{"formula": "interstitial H in amorphous In-Ga-Zn oxide (In:Ga:Zn = 3:2:1)", "case": "mean over O sites bonded to 1 In + 2 Ga", "xc": "DFT-r2SCAN", "remark": "a learned potential made the glass; not checked against measurements", "energy relative to the mean O site, charge state +1 [eV]": 0.07}
{"formula": "an O vacancy in amorphous InGaZnO4", "case": "mean over O sites bonded to 2 In + 1 Zn", "xc": "DFT-r2SCAN", "remark": "a learned potential made the glass; not checked against measurements", "energy relative to the mean O site, charge state +2 [eV]": 0.01}
{"formula": "H_i defect in amorphous In-Ga-Zn oxide, cation ratio In:Ga:Zn = 1:3:2", "case": "mean over O sites whose first shell is 1 In + 2 Zn", "xc": "DFT-r2SCAN", "remark": "a learned potential made the glass; not checked against measurements", "energy relative to the mean O site, charge state +1 [eV]": -0.47}
{"formula": "H_i defect in amorphous Ga-Zn oxide, cation ratio Ga:Zn = 1:2", "case": "mean over O sites whose first shell is 1 Ga + 2 Zn", "xc": "DFT-r2SCAN", "remark": "a learned potential made the glass; not checked against measurements", "energy relative to the mean O site, charge state +1 [eV]": -0.21}
{"formula": "H_i defect in amorphous In-Ga-Zn oxide, cation ratio In:Ga:Zn = 2:1:3", "case": "average of (1 In, 1 Ga, 1 Zn)-coordinated O sites", "xc": "DFT-r2SCAN", "remark": "a learned potential made the glass; not checked against measurements", "energy relative to the mean O site, charge state +1 [eV]": -0.05}
{"formula": "interstitial H in amorphous In-Zn oxide (In:Zn = 1:2)", "case": "mean over O sites bonded to 1 In + 2 Zn", "xc": "DFT-r2SCAN", "remark": "a learned potential made the glass; not checked against measurements", "energy relative to the mean O site, charge state +1 [eV]": -0.28}
{"formula": "O vacancy in amorphous In–Ga–Zn–O with a cation ratio In:Ga:Zn of 2:1:2", "case": "mean over O sites whose first shell is 2 In + 2 Ga", "xc": "DFT-r2SCAN", "remark": "a learned potential made the glass; not checked against measurements", "energy relative to the mean O site, charge state +2 [eV]": -0.32}
{"formula": "O vacancy in amorphous In–Ga–Zn–O with a cation ratio In:Ga:Zn of 1:2:1", "case": "average of (1 In, 1 Ga, 2 Zn)-coordinated O sites", "xc": "DFT-r2SCAN", "remark": "a learned potential made the glass; not checked against measurements", "energy relative to the mean O site, charge state +2 [eV]": -0.14}
{"formula": "an O vacancy in amorphous In-Ga-Zn oxide (In:Ga:Zn = 4:2:3)", "case": "mean over O sites bonded to 1 In + 2 Zn", "xc": "DFT-r2SCAN", "remark": "a learned potential made the glass; not checked against measurements", "energy relative to the mean O site, charge state +2 [eV]": -0.25}
{"formula": "an O vacancy in amorphous In-Zn oxide (In:Zn = 1:1)", "case": "mean over O sites bonded to 2 In + 2 Zn", "xc": "DFT-r2SCAN", "remark": "a learned potential made the glass; not checked against measurements", "energy relative to the mean O site, charge state +2 [eV]": 0.05}
{"formula": "H_i defect in amorphous In-Zn oxide, cation ratio In:Zn = 1:5", "case": "mean over O sites whose first shell is 3 In + 1 Zn", "xc": "DFT-r2SCAN", "remark": "a learned potential made the glass; not checked against measurements", "energy relative to the mean O site, charge state +1 [eV]": 0.09}
{"formula": "oxygen vacancy (V_O) in amorphous indium gallium oxide with In:Ga = 2:1", "case": "mean for oxygen sites bound to 4 In", "xc": "DFT-r2SCAN", "remark": "a learned potential made the glass; not checked against measurements", "energy relative to the mean O site, charge state +2 [eV]": 0.01}
{"formula": "oxygen vacancy (V_O) in amorphous indium gallium oxide with In:Ga = 1:5", "case": "mean over O sites whose first shell is 2 In + 2 Ga", "xc": "DFT-r2SCAN", "remark": "a learned potential made the glass; not checked against measurements", "energy relative to the mean O site, charge state +2 [eV]": -0.05}
{"formula": "an O vacancy in amorphous In-Ga-Zn oxide (In:Ga:Zn = 1:4:1)", "case": "mean over O sites bonded to 1 In + 2 Ga", "xc": "DFT-r2SCAN", "remark": "a learned potential made the glass; not checked against measurements", "energy relative to the mean O site, charge state +2 [eV]": -0.05}
{"formula": "an O vacancy in amorphous In-Ga-Zn oxide (In:Ga:Zn = 2:1:1)", "case": "mean over O sites bonded to 2 In + 1 Ga", "xc": "DFT-r2SCAN", "remark": "a learned potential made the glass; not checked against measurements", "energy relative to the mean O site, charge state +2 [eV]": 0.06}
{"formula": "oxygen vacancy (V_O) in amorphous indium gallium oxide with In:Ga = 1:2", "case": "mean over O sites whose first shell is 2 In + 1 Ga", "xc": "DFT-r2SCAN", "remark": "a learned potential made the glass; not checked against measurements", "energy relative to the mean O site, charge state +2 [eV]": 0.05}
{"formula": "O vacancy in amorphous In–Ga–Zn–O with a cation ratio In:Ga:Zn of 3:1:1", "case": "mean for oxygen sites bound to 4 In", "xc": "DFT-r2SCAN", "remark": "a learned potential made the glass; not checked against measurements", "energy relative to the mean O site, charge state +2 [eV]": 0.07}
{"formula": "H_i defect in amorphous In-Ga-Zn oxide, cation ratio In:Ga:Zn = 2:3:1", "case": "mean over O sites whose first shell is 3 In + 1 Ga", "xc": "DFT-r2SCAN", "remark": "a learned potential made the glass; not checked against measurements", "energy relative to the mean O site, charge state +1 [eV]": 0.27}
{"formula": "O vacancy in amorphous In–Ga–Zn–O with a cation ratio In:Ga:Zn of 1:1:4", "case": "mean over O sites whose first shell is 1 Ga + 3 Zn", "xc": "DFT-r2SCAN", "remark": "a learned potential made the glass; not checked against measurements", "energy relative to the mean O site, charge state +2 [eV]": 0.20}
{"formula": "H_i defect in amorphous In-Ga-Zn oxide, cation ratio In:Ga:Zn = 3:1:2", "case": "mean over O sites whose first shell is 1 In + 2 Ga", "xc": "DFT-r2SCAN", "remark": "a learned potential made the glass; not checked against measurements", "energy relative to the mean O site, charge state +1 [eV]": 0.30}
{"formula": "oxygen vacancy (V_O) in amorphous indium zinc oxide with In:Zn = 1:3", "case": "mean over O sites whose first shell is 1 In + 2 Zn", "xc": "DFT-r2SCAN", "remark": "a learned potential made the glass; not checked against measurements", "energy relative to the mean O site, charge state +2 [eV]": -0.09}
{"formula": "an O vacancy in amorphous In-Ga-Zn oxide (In:Ga:Zn = 1:3:6)", "case": "mean over O sites bonded to 2 In + 2 Zn", "xc": "DFT-r2SCAN", "remark": "a learned potential made the glass; not checked against measurements", "energy relative to the mean O site, charge state +2 [eV]": -0.17}
{"formula": "an O vacancy in amorphous In-Ga-Zn oxide (In:Ga:Zn = 4:1:1)", "case": "mean over O sites bonded to 2 In + 1 Ga + 1 Zn", "xc": "DFT-r2SCAN", "remark": "a learned potential made the glass; not checked against measurements", "energy relative to the mean O site, charge state +2 [eV]": -0.09}
{"formula": "interstitial H in amorphous In-Ga-Zn oxide (In:Ga:Zn = 5:1:6)", "case": "mean over O sites bonded to 1 In + 1 Ga + 1 Zn", "xc": "DFT-r2SCAN", "remark": "a learned potential made the glass; not checked against measurements", "energy relative to the mean O site, charge state +1 [eV]": -0.03}